Computed values

PBEsol on HSE06 geometries predicts that an O vacancy with added F (charge -1; 2.1 Å into the amorphous Si4O5N2 from the interface; nearest its centre are Si at 0.5 Å, O at 1.5 Å and O at 1.5 Å) in a stack of Si4O5N2 on Si(001) (remark: atoms' shifts narrowly missed their lab check; one small model of the interface) has an initial-state contribution to the defect-induced Si 2p binding-energy shift ΔE_B of an individual atom 3.2 Å from the defect center (algebraically lower of 2 distinct shifts at that distance) of -1.70 eV, an initial-state ΔBE(Si 2p) due to the defect (single atom, higher ΔBE of 2 site types 3.2 Å from defect center) of -0.26 eV, an initial-state O 1s XPS shift produced by the defect at a single atomic site 3.7 Å from its center of -0.16 eV, an initial-state O 1s XPS shift produced by the defect at a single atomic site 3.8 Å from its center of -0.23 eV, an initial-state O 1s XPS shift produced by the defect at a single atomic site 3.9 Å from its center of -0.28 eV and an initial-state N 1s XPS shift produced by the defect at a single atomic site 4.2 Å from its center of -0.19 eV.

PBEsol on HSE06 geometries gives a Si dangling bond (backed by two Si and one O) with added F (charge 0; at the Si/SiO2 interface at the channel's lower face; nearest its centre are Si at 0.8 Å, F at 0.8 Å and O at 2.0 Å) in a stack of HfO2/SiO2 on Si(001) (model 2) (remark: atoms' shifts narrowly missed their lab check; one small model of the interface) an initial-state Si 2p XPS shift produced by the defect at a single atomic site 0.8 Å from its center of 0.61 eV, an initial-state O 1s XPS shift produced by the defect at a single atomic site 2.0 Å from its center of 0.11 eV, a change in Si 2p binding energy on introducing the defect (initial-state model, 2-atom average at 2.7 Å from the defect centre) of -0.01 eV, an initial-state Si 2p XPS shift produced by the defect at a single atomic site 3.7 Å from its center of 0.06 eV, an initial-state O 1s XPS shift produced by the defect at a single atomic site 3.7 Å from its center of 0.00 eV and a change in O 1s binding energy on introducing the defect (initial-state model, 2-atom average at 3.8 Å from the defect centre) of -0.01 eV.

PBEsol on HSE06 geometries gives a Si dangling bond (backed by two Si and one O) (charge +1; 1.0 Å into the Si from the Si/SiO2 interface at the channel's lower face; nearest its centre are Si at 0.0 Å, O at 1.6 Å and Si at 2.3 Å) in a stack of Hf0.5Zr0.5O2/SiO2 gate stack on Si(001) (remark: atoms' shifts narrowly missed their lab check; one small model of the interface) an initial-state Si 2p XPS shift produced by the defect at a single atomic site 3.7 Å from its center of 0.30 eV, a change in Si 2p binding energy on introducing the defect (initial-state model, 2-atom average at 3.8 Å from the defect centre) of 0.30 eV, an initial-state Si 2p XPS shift produced by the defect at a single atomic site 3.9 Å from its center of 0.29 eV, an initial-state Si 2p XPS shift produced by the defect at a single atomic site 4.0 Å from its center of 0.26 eV, an initial-state Si 2p XPS shift produced by the defect at a single atomic site 4.1 Å from its center of 0.35 eV and an initial-state O 1s XPS shift produced by the defect at a single atomic site 4.1 Å from its center of 0.25 eV.

PBEsol on HSE06 geometries gives a Si dangling bond (backed by three N) (charge 0; spin moment 1 μB; 5.1 Å into the amorphous Si3N4 from the interface at the N face (000-1) of Al0.25Ga0.75N; nearest its centre are Si at 0.0 Å, N at 1.7 Å and N at 1.7 Å) in a stack of Si3N4/Al0.25Ga0.75N stack with interfaces on the polar Al0.25Ga0.75N faces (remark: atoms' shifts narrowly missed their lab check; one small model of the interface) an initial-state Si 2p XPS shift produced by the defect at a single atomic site 0.0 Å from its center of 0.24 eV, a change in N 1s binding energy on introducing the defect (initial-state model, 2-atom average for the lower-valued of 2 kinds of site 1.7 Å from the defect centre) of 0.07 eV, an initial-state ΔBE(N 1s) due to the defect (single atom, higher ΔBE of 2 site types 1.7 Å from defect center) of 0.14 eV, a change in Si 2p binding energy on introducing the defect (initial-state model, 2-atom average at 2.7 Å from the defect centre) of 0.01 eV, an initial-state Si 2p XPS shift produced by the defect at a single atomic site 2.8 Å from its center of 0.02 eV and an initial-state N 1s XPS shift produced by the defect at a single atomic site 2.9 Å from its center of 0.03 eV.

PBEsol on HSE06 geometries predicts that interstitial O (charge 0; 0.5 Å into the amorphous Si3N4 from the interface; nearest its centre are O at 0.0 Å, Si at 1.6 Å and Si at 1.6 Å) in a stack of SiO2/Si3N4 stack (remark: atoms' shifts narrowly missed their lab check; one small model of the interface) has an initial-state ΔBE(Si 2p) due to the defect (single atom, higher ΔBE of 2 site types 3.7 Å from defect center) of 0.09 eV and an initial-state N 1s XPS shift produced by the defect at a single atomic site 3.8 Å from its center of 0.24 eV.

PBEsol on HSE06 geometries gives an O vacancy with 2 N in place of 2 O beside it (charge 0; 1.0 Å into the amorphous InGaZnO4 from the interface; nearest its centre are In at 2.1 Å, In at 2.5 Å and N at 2.5 Å) in a stack of amorphous SiO2 on amorphous InGaZnO4 (remark: atoms' shifts narrowly missed their lab check; one small model of the interface; includes a wider rearrangement of the stack) an initial-state Si 2p XPS shift produced by the defect at a single atomic site 3.9 Å from its center of 0.04 eV, an initial-state O 1s XPS shift produced by the defect at a single atomic site 4.0 Å from its center of 0.02 eV, an initial-state O 1s XPS shift produced by the defect at a single atomic site 4.2 Å from its center of -0.25 eV, an initial-state In 3d XPS shift produced by the defect at a single atomic site 4.3 Å from its center of -0.25 eV, an initial-state O 1s XPS shift produced by the defect at a single atomic site 4.6 Å from its center of -0.22 eV and an initial-state O 1s XPS shift produced by the defect at a single atomic site 4.8 Å from its center of -0.18 eV.

PBEsol on HSE06 geometries predicts that a Si dangling bond (backed by three Si, a model of the Pb1 centre) with B in place of the Si (charge 0; 1.1 Å into the Si from the interface; nearest its centre are B at 0.0 Å, Si at 2.0 Å and Si at 2.0 Å) in a stack of Si(001)–SiO2 interface (remark: atoms' shifts narrowly missed their lab check; one small model of the interface) has a change in Si 2p binding energy on introducing the defect (initial-state model, 2-atom average at 2.0 Å from the defect centre) of 0.06 eV, an initial-state Si 2p XPS shift produced by the defect at a single atomic site 2.1 Å from its center of -0.18 eV, a change in O 1s binding energy on introducing the defect (initial-state model, 2-atom average at 3.1 Å from the defect centre) of -0.16 eV, an initial-state contribution to the defect-induced Si 2p binding-energy shift ΔE_B of an individual atom 3.2 Å from the defect center (algebraically lower of 2 distinct shifts at that distance) of 0.04 eV, an initial-state ΔBE(Si 2p) due to the defect (single atom, higher ΔBE of 2 site types 3.2 Å from defect center) of 0.10 eV and an initial-state O 1s XPS shift produced by the defect at a single atomic site 3.3 Å from its center of -0.13 eV.

PBEsol on HSE06 geometries gives interstitial H (charge +1; 8.3 Å into the Si0.5Ge0.5 from the interface; nearest its centre are H at 0.0 Å, Si at 1.6 Å and Ge at 1.7 Å) in a stack of fully strained Si0.5Ge0.5 on Si(001) (remark: atoms' shifts narrowly missed their lab check; one small model of the interface) an initial-state Si 2p XPS shift produced by the defect at a single atomic site 1.6 Å from its center of 0.66 eV, an initial-state Ge 2p XPS shift produced by the defect at a single atomic site 1.7 Å from its center of 0.83 eV, an initial-state Ge 2p XPS shift produced by the defect at a single atomic site 2.9 Å from its center of 0.26 eV, a change in Si 2p binding energy on introducing the defect (initial-state model, 2-atom average at 3.0 Å from the defect centre) of 0.32 eV, an initial-state Si 2p XPS shift produced by the defect at a single atomic site 3.1 Å from its center of 0.30 eV and an initial-state Si 2p XPS shift produced by the defect at a single atomic site 3.2 Å from its center of 0.29 eV.

PBEsol on HSE06 geometries gives a regular C-C bond with added O (charge +2; 0.9 Å into the 4H-SiC from the interface at the Si face (0001) of 4H-SiC; nearest its centre are C at 1.1 Å, C at 1.1 Å and H at 1.7 Å) in a stack of 4H-SiC/SiO2 heterostructure formed on the polar faces (model no. 4) (remark: atoms' shifts narrowly missed their lab check; one small model of the interface; atoms move off their sites; the passivant doesn't stay bonded at the defect; a bond of the stack has broken; the named bond stays whole, and another breaks) an initial-state Si 2p XPS shift produced by the defect at a single atomic site 3.6 Å from its center of 0.89 eV, an initial-state O 1s XPS shift produced by the defect at a single atomic site 4.0 Å from its center of 0.82 eV, an initial-state C 1s XPS shift produced by the defect at a single atomic site 4.0 Å from its center of 0.87 eV, an initial-state C 1s XPS shift produced by the defect at a single atomic site 4.1 Å from its center of 0.88 eV, an initial-state C 1s XPS shift produced by the defect at a single atomic site 4.3 Å from its center of 0.62 eV and an initial-state C 1s XPS shift produced by the defect at a single atomic site 4.4 Å from its center of 0.70 eV.

PBEsol on HSE06 geometries predicts that a Si dangling bond (backed by two Si and one Ge) with added Cl (charge 0; 0.5 Å into the amorphous SiO2 from the Si0.75Ge0.25/SiO2 interface at the channel's upper face; nearest its centre are Cl at 1.0 Å, Si at 1.0 Å and Si at 2.9 Å) in a stack of Si0.75Ge0.25(001) channel strained to Si with HfO2/SiO2 as gate dielectric (remark: atoms' shifts narrowly missed their lab check; one small model of the interface; the alloy is an ordered stand-in) has an initial-state Si 2p XPS shift produced by the defect at a single atomic site 1.0 Å from its center of 0.69 eV, a change in Si 2p binding energy on introducing the defect (initial-state model, 2-atom average at 2.9 Å from the defect centre) of -0.01 eV, an initial-state Ge 2p XPS shift produced by the defect at a single atomic site 3.0 Å from its center of 0.01 eV, an initial-state O 1s XPS shift produced by the defect at a single atomic site 3.4 Å from its center of 0.02 eV, an initial-state Si 2p XPS shift produced by the defect at a single atomic site 3.9 Å from its center of 0.03 eV and an initial-state O 1s XPS shift produced by the defect at a single atomic site 3.9 Å from its center of -0.02 eV.